DFT results

Ga₃Al₂P₄Sb [R3m, #160], (112̄0) surface, 3.9 Å thick layer
functional: LDA
ionization energy: 5.70 eV

Ca₂Cu₃ZnGa₄ [P4̄m2, #115], Ga-site Ge (site 3 of 3), substituted fraction x = 1/16
functional: HSE06
remark: doubtful: the cells may differ in a second way, such as a distortion that only some of them made, so their differences needn't come from the stated change
substitution energy E_sub: -0.41 eV

cubic CaSiO₃ perovskite [Pm3̄m, #221], Ca-site Sr, 25% Sr substitution
functional: GW (G₀W₀@HSE06)
theoretical widest gap in the density of states around EF: 6.702 eV
theoretical gap between the highest occupied and lowest unoccupied levels: 6.702 eV

Nb₂TiC₃ [C2/m, #12], (010) surface, 14.0 Å thick layer
functional: HSE06
electronic DOS in a window of about ±0.2 eV centered on the Fermi energy: 0.280 states/eV per atom